{"compound": "gas-phase reaction WOF → WF + O", "method": "RPBE//PBE0-D3(BJ)", "remark": "not checked against measurements", "molar reaction enthalpy at 298 K [kJ mol⁻¹]": 754.5}
{"compound": "gas-phase reaction Ru(CO)5 → Ru(CO)4 + CO", "method": "ωB97M-V//PBE0-D3(BJ)", "remark": "this method missed its lab check", "molar reaction enthalpy at 298 K [kJ mol⁻¹]": 125.8}
{"compound": "gas-phase reaction Se(OEt)2 → SeH(OEt) + MeCHO", "method": "ωB97M(2)//PBE0-D3(BJ)", "remark": "not checked against measurements", "enthalpy change of the reaction at 298 K [kJ mol⁻¹]": 21.4}
{"compound": "gas-phase reaction MoOCl4 → MoOCl3 + Cl", "method": "r2SCAN+rVV10//PBE0-D3(BJ)", "molar reaction enthalpy at 298 K [kJ mol⁻¹]": 233.3}
{"compound": "gas-phase reaction ZrBr3 → ZrBr2 + Br", "method": "rev-vdW-DF2//PBE0-D3(BJ)", "remark": "not checked against measurements; a ground state's spin is unsure", "molar reaction enthalpy at 298 K [kJ mol⁻¹]": 448.9}
{"compound": "gas-phase reaction ZrCl3(OtBu) → ZrCl3(OH) + Me2C=CH2", "method": "ωB97M(2)//PBE0-D3(BJ)", "remark": "not checked against measurements", "enthalpy change of the reaction at 298 K [kJ mol⁻¹]": 91.0}
{"compound": "gas-phase reaction Si(NEt2)4 + HF → SiF(NEt2)3 + HNEt2", "method": "PBE0-D3(BJ)", "remark": "not checked against measurements", "enthalpy change of the reaction at 298 K [kJ mol⁻¹]": -101.2, "ΔS_rxn at 298 K and 1 bar [J/(mol K)]": 76}
{"compound": "gas-phase reaction Sc(N(CH3)2)3 → Sc(CH3NCH2)(N(CH3)2) + HN(CH3)2", "method": "RPBE//PBE0-D3(BJ)", "remark": "not checked against measurements", "molar reaction enthalpy at 298 K [kJ mol⁻¹]": 205.5}
{"compound": "gas-phase reaction RhCl3 + H2 → RhHCl2 + HCl", "method": "CCSD(T)//PBE0-D3(BJ)", "remark": "not checked against measurements; a ground state's spin is unsure; a large T1 diagnostic; the program warned about an electronic state", "enthalpy change of the reaction at 298 K [kJ mol⁻¹]": 3.7}
{"compound": "gas-phase reaction Al(NMe2)3 + H2O → Al(NMe2)2(OH) + HNMe2", "method": "ωB97M(2)//PBE0-D3(BJ)", "remark": "not checked against measurements", "enthalpy change of the reaction at 298 K [kJ mol⁻¹]": -48.2}
{"compound": "gas-phase reaction CH3CH(CH3)NCH2 → CH3CHCH2 + CH2NH", "method": "CCSD(T)//PBE0-D3(BJ)", "remark": "not checked against measurements", "molar reaction enthalpy at 298 K [kJ mol⁻¹]": 90.2}
{"compound": "the gas-phase reaction BH2(NCO) → BH + HNCO", "method": "ωB97M(2)//PBE0-D3(BJ)", "remark": "not checked against measurements", "enthalpy change of the reaction at 298 K [kJ mol⁻¹]": 463.0}
{"compound": "the gas-phase abstraction TiBr4 + SiH3 → TiBr3 + SiH3Br", "method": "CCSD(T)//ωB97X-D3(BJ)", "remark": "the same calculation in ωB97M-V missed its lab check on transition metals' reaction enthalpies", "ΔH of reaction at 298 K [kJ mol⁻¹]": -71.8}
{"compound": "gas-phase reaction CHCCCH → CHCCC + H", "method": "rev-vdW-DF2//PBE0-D3(BJ)", "molar reaction enthalpy at 298 K [kJ mol⁻¹]": 531.0}
{"compound": "gas-phase reaction Hf(NEt2)4 + H2S → Hf(NEt2)3(SH) + HNEt2", "method": "ωB97M(2)//PBE0-D3(BJ)", "remark": "not checked against measurements", "enthalpy change of the reaction at 298 K [kJ mol⁻¹]": -46.2}
{"compound": "gas-phase reaction Ni(EtCp)2 → Ni(EtCp)(CH3) + cyclo[C(CH2)CHCHCHCH]", "method": "ωB97M(2)//PBE0-D3(BJ)", "remark": "not checked against measurements", "molar reaction enthalpy at 298 K [kJ mol⁻¹]": 287.9}
{"compound": "the gas-phase reaction CH3NC(CH3)NCH2 → CH3NCCH2 + CH2NH", "method": "ωB97M-V//PBE0-D3(BJ)", "remark": "not checked against measurements", "molar reaction enthalpy at 298 K [kJ mol⁻¹]": 125.0}
{"compound": "gas-phase reaction Pb(OEt)2 → PbH(OEt) + MeCHO", "method": "CCSD(T)//PBE0-D3(BJ)", "remark": "not checked against measurements", "enthalpy change of the reaction at 298 K [kJ mol⁻¹]": 127.0}
{"compound": "the gas-phase reaction CH3CCC(CH3)O → CH3C(O)CCCH2 + H", "method": "CCSD(T)//PBE0-D3(BJ)", "remark": "not checked against measurements", "molar reaction enthalpy at 298 K [kJ mol⁻¹]": 378.7}
{"compound": "reaction RhH(CO)4(g) + Si2H6(g) → Rh(SiH3)(CO)4(g) + SiH4(g)", "method": "PW6B95-D3(BJ)//ωB97X-D3(BJ)", "remark": "not checked against measurements", "ΔH of reaction at 298 K [kJ mol⁻¹]": -42.6}
{"compound": "gas-phase reaction Al(CH3CH(CH2)CH3)2(iPr-amd) → Al(CH3CH(CH3)NC(CH3)NCHCH3)(CH3CH(CH2)CH3)2 + CH3", "system": "iPr-amd: N,N'-diisopropylacetamidinate", "method": "PBE0-D3(BJ)", "remark": "not checked against measurements", "molar reaction enthalpy at 298 K [kJ mol⁻¹]": 307.3, "ΔS_rxn (298 K, 1 bar) [J/(mol K)]": 186}
{"compound": "the gas-phase oxidative addition Rh(acac) + HCl → RhH(acac)Cl", "system": "acac: acetylacetonate", "method": "PW6B95-D3(BJ)//ωB97X-D3(BJ)", "remark": "the same calculation in ωB97M-V missed its lab check on transition metals' reaction enthalpies; a ground state's spin is unsure", "ΔH of reaction at 298 K [kJ mol⁻¹]": -155.1}
{"compound": "gas-phase reaction Ir(cod)Cp → IrCp + cod", "system": "cod: 1,5-cyclooctadiene", "method": "CCSD(T)//PBE0-D3(BJ)", "remark": "not checked against measurements", "molar reaction enthalpy at 298 K [kJ mol⁻¹]": 508.3}
{"compound": "gas-phase reaction Co(EtCp)2 → Co(EtCp)(CH3) + cyclo[C(CH2)CHCHCHCH]", "method": "optB88-vdW//PBE0-D3(BJ)", "remark": "not checked against measurements; a ground state's spin is unsure", "molar reaction enthalpy at 298 K [kJ mol⁻¹]": 325.0}